MoNb$_{6}$In (Pm$\bar{3}$) was studied in r2SCAN, where its volume equals 18.1 Å³/atom.
LaTiSi (P4/nmm) was studied in optB86b-vdW, where its density of states within about 0.2 eV of the Fermi level equals 1.262 states/eV per atom.
Ga$_{3}$In$_{2}$Bi$_{5}$ (I$\bar{4}$m2) ((100)-plane biaxial strain: +0.8%) was studied in HSE06, where its theoretical band gap equals 0.00 eV.
TaAu3 (I4/mmm) was studied in LDA, where its formation energy equals -0.04 eV/atom.
Within MS-B86bl, silver fluoride (P6$_{3}$/mmc) ((0001)-plane biaxial strain: -2.4%) is found to have an energy relative to the unstrained cell of 2.640 meV/atom and a mean in-plane stress, positive in tension of -0.959 GPa.
LaLuV$_{2}$O$_{8}$ (I$\bar{4}$m2) was studied in DD-r2SCANH, where its theoretical band gap equals 5.52 eV.
Sb$_{3}$Ga$_{2}$N$_{4}$As (R3m) was studied in r2SCAN, where its formation energy equals 0.30 eV/atom.
Within r2SCAN, Hf$_{3}$ScTi$_{4}$P$_{4}$ (I4mm) is found to have a density of 7.701 g/cm³, a mean distance to the nearest neighbour of 2.627 Å, a lattice constant a of 5.175 Å, a lattice constant c of 14.42 Å, a mean distance from Sc to its 5 nearest neighbours of 2.715 Å and a mean distance from Hf to its 5 nearest neighbours of 2.714 Å.
CdSnSe2 (P4/mmm) (on the lattice of CdPbSe2) was studied in LDA, where its theoretical band gap equals 0.00 eV.
BaMg$_{2}$S$_{3}$ (P$\bar{3}$m1) was studied in PBEsol, where its formation energy equals -1.59 eV/atom.
Within PBEsol, CrIr$_{2}$ (C2/m) is found to have a formation energy of -0.14 eV/atom.
bismuth oxytelluride (I4/mmm) was studied in PET-OMAD-S (machine-learned potential), where its lowest optical phonon at the zone centre (negative if imaginary) equals 47.44 cm⁻¹.
CsK$_{2}$RbAu$_{2}$P$_{2}$ (Pm) ((001)-plane biaxial strain: -1%) was studied in HSE06, where its theoretical band gap equals 1.48 eV.
Within MACE-MPA-0 (machine-learned potential), TaMoSi4C6 (P3m1) is found to have an elastic constant C44 of 79.08 GPa, a Poisson's ratio (Hill average) of 0.274, a longitudinal speed of sound in a polycrystal of 7.595 km/s, a transverse speed of sound in a polycrystal of 4.241 km/s and an elastic Debye temperature of 621.6 K.
HfNb$_{2}$Mo (Cmmm) was studied in HSE06, where its density of states within about 0.4 eV of the Fermi level equals 0.902 states/eV per atom.
Cd$_{2}$TlPN$_{4}$ (Pmn2$_{1}$) was studied in HSE06, where its formation energy equals 0.15 eV/atom.
B$_{2}$AsSb (R3m) was studied in HSE06, where its theoretical band gap equals 1.32 eV.
Within PBEsol, PdAlTe$_{4}$ (P$\bar{1}$) is found to have a density of states within about 0.4 eV of the Fermi level of 0.463 states/eV per atom.
Within PBEsol, ScZr$_{3}$ (P4/mmm) (remark: doubtful) is found to have a phonon-limited resistivity at 300 K of 86.4 μΩ cm.
Within HSE06, CN (Pnnm) (+0.5% [010] uniaxial strain) is found to have a theoretical smallest direct gap of 6.121 eV, an energy relative to the unstrained cell of 0.239 meV/atom and a uniaxial stress, positive in tension of 2.518 GPa.
L12 AlPt$_{3}$ was studied in r2SCAN, where its lowest optical phonon at the zone centre (negative if imaginary) equals 99.48 cm⁻¹.
ZrWS2Te2 (P3m1) was studied in rev-vdW-DF2, where its density of states within about 0.2 eV of the Fermi level equals 0.474 states/eV per atom.
Hf$_{5}$Ni$_{3}$ (P4/mmm) was studied in PET-OMat-S (machine-learned potential), where its volume equals 17.5 Å³/atom.
Within PBEsol, YGaO$_{2}$S (P4mm) is found to have a hole mass (harmonic mean over directions) of 0.693 m_e, a shear modulus (Hill average) of 56.19 GPa, a Young's modulus (Hill average) of 144.7 GPa, an elastic constant C11 of 203.9 GPa and an elastic constant C12 of 108.4 GPa.
magnesium boron nitride (P4/mmm) (+2% axial strain along [001] at fixed cross-section) was studied in r2SCAN, where its mean distance to the nearest neighbour equals 1.767 Å, its shortest distance from B to its first shell of neighbours equals 1.345 Å and its longest distance from B to its first shell of neighbours equals 1.345 Å.
Within PBEsol, Al$_{5}$N$_{2}$P$_{2}$As (R3m) (-3% [1$\bar{1}$00] uniaxial strain) is found to have a volume of 16.3 Å³/atom.
tungstenite (tungsten disulfide) (P6$_{3}$/mmc) (+4.5% [0001]/[1$\bar{1}$00] shear strain) was studied in rVV10, where its energy relative to the unstrained cell equals 1.577 meV/atom and its shear stress equals 0.537 GPa.
Within PET-OMAD-S (machine-learned potential), Zn$_{2}$SnSiN$_{4}$ (Pm) is found to have a bulk modulus of 142 GPa.
anti-rutile dititanium nitride ((110)-plane biaxial strain: -2%) was studied in HSE06, where its lowest optical phonon at the zone centre (negative if imaginary) equals 59.88 cm⁻¹.
Within PBEsol, Y$_{5}$InN$_{6}$ (P2/m) is found to have a hole mass (harmonic mean over directions) of 0.395 m_e, a shear modulus (Hill average) of 110.1 GPa, a Young's modulus (Hill average) of 271.6 GPa, a highest zone-centre vibration of the computed cell of 565.3 cm⁻¹, a Poisson's ratio (Hill average) of 0.234 and a longitudinal speed of sound in a polycrystal of 7.069 km/s.
Within MACE-MPA-0 (machine-learned potential), Sr$_{2}$AgSn$_{3}$ (Cm) is found to have a volume of 29.5 Å³/atom.
PtAgBi$_{2}$ (P$\bar{3}$m1) was studied in PBEsol, where its volume equals 23.9 Å³/atom.